DFT results

Nb5NiAuAl [Fmmm] by DFT (r2SCAN) -> density 9.25 g/cm³, energy above competing phases 58 meV/atom, cohesive energy 5.67 eV/atom, states at Fermi level 0.88 per eV per atom